First-principles data

1. InGaAl₄Sb₆ (space group P1), neutral vacancy on the Sb sublattice (site 5 of 6), 24-atom host supercell: vdW-DF-cx computed gap between filled and empty levels 0.000 eV
2. TiAg₈ (space group I4/mmm): r2SCAN (remark: doubtful) density of states within about 0.4 eV of the Fermi level 0.542 states/eV per atom
3. TiCoAl (space group Cmcm): HSE12s computed band gap 0.00 eV
4. ordered Zr₀.₅Ti₀.₅N (space group I4₁/amd): PBEsol formation energy -1.86 eV per atom
5. CdAs2 (space group Pna21), (010) surface, 8.5 Å film: PET-OMAD-S+D3(BJ) (machine-learned potential) surface energy 0.81 J/m²
6. HfZrSeTe3 (space group Cm), sheet, 2 layers: vdW-DF-C09 density of states within about 0.2 eV of the Fermi level 0.184 states/eV per atom
7. WB (tungsten monoboride) (space group C2/c), Cd dopant on a W site, sublattice concentration 1/14: r2SCAN+rVV10+SOC (remark: doubtful: it includes the strain energy of another functional's geometry) substitution energy 3.59 eV
8. W2SeTe3, neutral W vacancy (next to 2 Se, 4 Te and 2 W) in a sheet, 36-atom cell, from the pure elements: MACE-MPA-0 (machine-learned potential) formation energy 1.75 eV
9. TaNb₄VC₃ (space group P3m1), O dopant on a C site (next to 3 Nb and 3 V), sublattice concentration 1/12: PBEsol density of states within about 0.4 eV of the Fermi level 0.480 states/eV per atom
10. ZrWN2 (space group P-6m2): SG4 density of states within about 0.4 eV of the Fermi level 0.385 states/eV per atom
11. LaPd₆Te₂(100) surface (space group I4mm), 4.1 Å thick: PBEsol density of states within about 0.2 eV of the Fermi level 0.611 states/eV per atom
12. InAu₃Sn(100) surface (space group Pmmn), 11.1 Å thick: PBEsol+D3(BJ) (remark: doubtful: it includes the strain energy of another functional's geometry) surface energy 1.33 J/m²